Calculated properties

When the reaction 1/2 [ScCl3]2(g) + 4 SiH3N(CH3)2(g) → ScSi(s) + 4 CH3NCH2(g) + 3 SiH3Cl(g) + 7/2 H2(g) is calculated with CCSD(T) with measured sublimation enthalpies and rev-vdW-DF2's formation energy of the solid, the reaction enthalpy at 298 K is 6.61 eV. We ran PW6B95-D3(BJ)//ωB97X-D3(BJ) on the gas-phase insertion WBr5 + SiF2 → W(SiBrF2)Br4 (remark: the same calculation in ωB97M-V missed its lab check on transition metals' reaction enthalpies; strong spin-orbit coupling is left out; an atom bridges the metal and another atom in the product) and found that its reaction enthalpy at 298 K is -156.9 kJ/mol. We ran r2SCAN with semicore states on an O atom (bonded to 2 Ga and 1 Zn at 1.85 to 1.98 Å) (the lower in coupling of 2 such) in a-GaZnO (Ga:Zn = 2:1) (non-defective cell, melt-quench realization 3) (remark: such values missed their lab check; a learned potential made the glass) and found that its quadrupole coupling C_Q of ¹⁷O is 3.72 MHz. When a C atom (in a molecule with no bond to the surface; bonded to 2 H, O and C; one of 2 alike) of intact adsorbed ethylene glycol on silanol-terminated SiO2 (α-cristobalite, (101) face) with 4.9 single ≡Si–OH sites per nm² (coverage = 0.61/nm2) is calculated with HSE06 ΔSCF on r2SCAN+rVV10 geometries (remark: its lab check passed, but had no case like this), the core-level C 1s binding energy (from the vacuum level of the adsorbate-free surface, calibrated to one measured line) is 292.61 eV. We ran r2SCAN+rVV10 on the etch step F2(g) → F (on a further Ge) + F (on a further Si), with the surface's Si-Ge and Ge-F parted, and Ge-F formed (the first reaction of F2 near the Si-Si back bond of (*Si)SiF3; once the site has reacted with 2 F2) on Si0.5Ge0.5(100) (2×1) reconstruction with one F on each atom of the dimers (near the site: one Si atom starts bonded to Si at 2.34, Si at 2.36, Si at 2.38, Ge at 2.40 Å, 1.22 nm² cell) (remark: one random arrangement of the alloy; the saddle may be that of another motion) and found that its F-F distance at the transition state (a bond that the reaction breaks) is 1.41 Å and its lower bound on the transition state's imaginary frequency is 68 cm-1. We ran LDA on r2SCAN+rVV10 geometries on a freestanding (101)-oriented HfO2 thin film 8 cation layers thick, cut from the ferroelectric orthorhombic Pca2_1 phase (1 by 2 cell, polar axis c, positive face takes up 1 OH⁻ and negative face an equal number of H⁺ per 73 Å² cell) (remark: not checked against measurements; includes the effect of the field from its faces' net charge; the bare film is only metastable) and found that its energy change from the bare film (per pair of charges put on the faces, taking up H2O, negative if favorable) is -3.936 eV. We ran HSE06 on r2SCAN geometries on a Zn atom (bonded to 4 O; 3.93 Å from the defect) at an O vacancy holding one H (charge -1; as H on metal; the missing O was bonded to 2 In and 1 Ga; nearest metals Zn at 1.6 Å, Ga at 1.7 Å, In at 2.3 Å, In at 2.5 Å and In at 3.7 Å) in a-In–Ga–Zn–O with cation ratio In:Ga:Zn = 1:2:1 (remark: such values missed their lab check; a learned potential made the glass; metals trap two of the electrons, and in HSE06 such forms are almost never as stable as charge +1) and found that its quadrupole coupling C_Q of ⁶⁷Zn is 18.6 MHz. We ran hybrid DFT (HSE06) on an O vacancy near the interface of Al2O3 on Al0.25Ga0.75N(0001) (0.8 Å into the amorphous Al2O3 from interface 1, the Ga face, (0001), of Al0.25Ga0.75N against Al2O3, at a site bonded to 2 Al + 1 Ga) (remark: one site in one model; a metastable level; this method missed its lab check; includes rebonding) and found that its vertical level above valence band of Al0.25Ga0.75N (charge +1 to 0) is 3.52 eV, its relaxation energy after the vertical transition (charge +1 to 0) is 1.48 eV, its vertical level above valence band of Al0.25Ga0.75N (charge 0 to +1) is 0.41 eV, its relaxation energy after the vertical transition (charge 0 to +1) is 1.63 eV and its mass-weighted displacement ΔQ between the charge states (+1/0) is 5.9 amu^½ Å. We ran r2SCAN+rVV10 on a single Ni adatom at a B step (with a triangular microfacet) of Os(0001) (remark: this method missed its lab check on metal adatoms) and found that its adsorption energy at the step's foot, from the free atom (negative if bound) is -4.802 eV. We ran HSE06 on r2SCAN geometries on an In atom (with a share of the trapped electrons; neighbours O at 2.09, 2.13 and 2.16 Å; nearest metal In at 2.85 Å; 2.69 Å from the defect) at interstitial H (charge -1; as a hydroxyl; nearest metals Ga at 2.4 Å, In at 2.7 Å, In at 2.7 Å, In at 2.9 Å and In at 3.1 Å) in amorphous In-Ga-Zn oxide (In:Ga:Zn = 4:1:1) (remark: such values missed their lab check, which had only other elements; a learned potential made the glass; metals trap two of the electrons, and in HSE06 such forms are almost never as stable as charge +1; includes a lasting rearrangement of the glass) and found that its quadrupole coupling C_Q of ¹¹⁵In is -335 MHz and its field-gradient asymmetry η is 0.57. When Hg(SO4)(H2O)5(aq) = Hg(SO4)(OH)(H2O)2⁻ + 2 H2O + H⁺ (ligand, in any protonation state: sulfate) is calculated with PBE0-D3(BJ)/SMD//B3LYP-D4 with no outer waters and a literature proton hydration energy (remark: the same calculation in ωB97M-V/SMD missed its lab check; the method's mean absolute error on like measurements is 4.1 log units), the pKa at 25 °C is -1.6. We ran r2SCAN with HSE06 band edges on a carbon substitutional on selenium (C_Se) in ordered Mg0.125Zn0.875Se (space group F-43m, #216) (site 16e of an ordered alloy, neighbours 3×Zn and 1×Mg, ⟨d⟩ = 2.47 Å, most favourable growth regime, elemental-referenced chemical potentials of 0 eV (C) and -1.7 eV (Se)) (remark: the defect may not keep this charge in a larger cell; not checked against measurements) and found that its formation energy with Fermi level at valence band top (charge +3) is 4.35 eV.